Calculated properties

Formula	Symmetry	System	Theory	Remark	Result
CH3N(a) → CH3(a) + N(a) on NiAl(110)-Al/Ni	-	-	harmonic transition-state theory on RPBE//rev-vdW-DF2	-	log10(k_1/s⁻¹), forward step, T = 200 °C -7.1; log10(k_1/s⁻¹), forward step, T = 300 °C -3.5; log10(k_1/s⁻¹), forward step, T = 400 °C -0.9; log₁₀(k_−1/s⁻¹), reverse step, per site with θ = 1 for each reacting adsorbate, T = 300 °C 3.0
amorphous InGaZnO4	-	O atom (neighbours Ga at 1.85 Å (which has 4 O), Zn at 1.97 Å (5 O), In at 2.12 Å (5 O)), defect-free, quenched sample 3	r2SCAN ΔSCF	not checked against measurements; a learned potential made the glass	O 1s core-level binding energy shift relative to the O average in the defect-free film -0.04 eV
isolated neutral Ar–Zn atom pair	-	lowest electronic state found, positive if the Zn end is positive	scalar-relativistic r2SCAN	-	dipole moment at a separation of 0.5 Å -5.05 D; dipole moment at a separation of 0.6 Å -1.35 D; dipole moment at a separation of 0.7 Å -0.45 D; dipole moment at a separation of 0.8 Å -1.46 D; dipole moment at a separation of 0.9 Å -2.29 D; dipole moment at a separation of 1 Å -3.03 D
methylated amorphous SiO2 as a model for SiOCH, with 2.8 Si–CH3 nm⁻² and 1.4 OH nm⁻²	-	RuO4 adsorbed on a full inhibitor layer of methanesulfonic acid (bound by MeSO3H + OH* → CH3SO3* + H2O; 0.7 per nm²), 1.45 nm² cell	rev-vdW-DF2//r2SCAN+rVV10	not checked against measurements; one patch of a glass that a learned potential made; the slab may have a lower form	molecular adsorption energy, E(surface + molecule) − E(surface) − E(molecule) -0.40 eV
gaseous Ir(OH)3	-	name: trihydroxoiridium	B2GP-PLYP-D3(BJ)//ωB97X-D3(BJ)	not checked against measurements	first vertical ionization energy 8.87 eV; adiabatic IE 8.72 eV; VEA 0.29 eV; adiabatic electron affinity (AEA) 1.20 eV; vertical photodetachment energy of the anion 2.27 eV
gas-phase reaction SnCl(NH2)3 → SnCl(NH2)2 + NH2	-	-	ωB97M(2)//PBE0-D3(BJ)	not checked against measurements	bond dissociation enthalpy (BDE) at 298 K 313.4 kJ mol⁻¹
Ti3B4	Immm	r2SCAN structure, axes a < b < c	HSE06 + Boltzmann transport with a constant mean free path	not checked against measurements	orbital magnetoresistance with the field perpendicular to the current (three-axis average, field × mean free path = 100 T nm) 1.4 %; orbital magnetoresistance with the field perpendicular to the current (three-axis average, field × mean free path = 1000 T nm) 35 %; relative resistivity change from orbital motion in a longitudinal magnetic field, averaged over three axes at Bℓ = 100 T nm 0.49 %; relative resistivity change from orbital motion in a longitudinal magnetic field, averaged over three axes at Bℓ = 1000 T nm 12 %
Al	Fm-3m	free-standing 1.15 nm thick (111) film, 5 atomic layers, 300 K, current along [1-21]	r²SCAN	not checked against measurements	G_ball/W 21.3 G₀/nm; ballistic electrical conductance divided by cross-section area 1.43 ×10¹⁵ S/m²; ballistic conductance per unit area relative to bulk 1.01; CRTA conductivity divided by the bulk value at identical τ 0.844
Si(111)-H surface (one H on each top Si atom) at an adsorbed HF coverage of 3.5 per nm²	-	removal of one surface atom as SiF3(g), 1.15 nm² cell	rev-vdW-DF2//r2SCAN+rVV10	not checked against measurements; a rebuilt layer, which a real surface needn't reach; an upper bound	lowest-energy removal cost among the sites examined, any ligands taken off the surface 3.25 eV
180° domain wall on (010) in polar orthorhombic (Pca21) HfO2	-	with the tetragonal pattern kept and the polar layers in register, strained across the polar axis by -3% along a and 0% along b	r2SCAN+rVV10	-	mean Hf bond length inside a domain 2.129 angstrom; l_av(Hf), domain wall 2.201 angstrom; mean Hf bond length at the transition state for domain-wall motion 2.163 angstrom
GaAs (gallium arsenide)	-	bismuth at the gallium position, in the growth that favours it most, with chemical potentials relative to the elements of 0 eV for Bi and -0.85 eV for Ga	r2SCAN with HSE06 band edges	not checked against measurements	E_form at the VBM (q = +2) 0.81 eV; E_form at the VBM (q = +1) 1.04 eV; E_form at the VBM (q = 0) 1.81 eV; E_form at the VBM (q = -1) 3.74 eV; formation energy with the Fermi level at midgap 1.72 eV
organosilicate glass (SiCOH) with one methyl group to three Si (modelled as Si30C10O55H30)	-	reaction Si-CH3 + HF → Si-F + CH4 of one molecule with one Si-CH3 bond, at one 1.83 Å bond picked as typical, with the attacked Si bonded to 3 O and 1 C, and the leaving C to 3 H and 1 Si at angles of 110°, 110° and 112° to the bond, before the molecule comes	r2SCAN+rVV10	the glass is a bond-switching model	net atomic charge on the attacked Si (Bader) 3.17 e; QTAIM charge of the leaving C atom -0.77 e